First-principles data

Y2Co2Al (Immm) by DFT (r2SCAN) -> largest local moment 1.49 Bohr magnetons, μ_0M 0.28 T, magnitude of the spin polarisation P at the Fermi energy 19 %, ferromagnetic stabilization energy relative to the lowest competing magnetic order 3 meV per magnetic atom
wurtz-stannite copper zinc silicon sulfide by DD-r²SCANH with spin-orbit coupling -> DD-r²SCANH direct–fundamental gap difference E_g,dir − E_g 0.00 eV
BaSrCuHgO4 (P4mm), double counting: following, kelvin: 600 by PBEsol+DMFT at 600 K, paramagnetic -> largest dynamically screened local magnetic moment along a single axis in the paramagnetic phase (DMFT) 0.3 Bohr magnetons, highest DMFT-calculated instantaneous local moment along the quantization axis 0.82 Bohr magnetons
CuFeSe2 (R3m) by DFT (r2SCAN) -> net magnetization 0.00 μB per atom
Mg2Cu2Se2S (R-3m, rhombohedral) by HSEsol -> computed E_g 1.99 eV
VTi2B6 (R-3m, rhombohedral) by DFT (r2SCAN) -> volume 8.2 Å^3/atom
W2Cs3Br9 (R3m, rhombohedral) by r²SCAN+rVV10 -> formation enthalpy -1.25 eV per atom
Ni4LaB4 (P42/n, tetragonal) by DFT (r2SCAN) -> ρ_calc 7.05 g/cm3, cohesive energy (E_coh) 5.66 eV per atom, D(E_F) 0.33 per eV per atom
SrGdCrO4 (C2/m) by DFT (r2SCAN) -> largest local moment 6.86 Bohr magnetons, μ_0M 0.91 T, ferromagnetic stabilization energy relative to the lowest competing magnetic order -51 meV per magnetic atom
Ta3Hf2C5 (I4/mmm, tetragonal) by DFT (r2SCAN) -> volume 11.6 Å^3/atom
CoLiKO2 (P21/c, monoclinic) by DFT (r2SCAN) -> formation enthalpy -1.48 eV per atom
Co3W4B2 (Cmmm, orthorhombic) by DFT (r2SCAN) -> formation enthalpy -0.05 eV per atom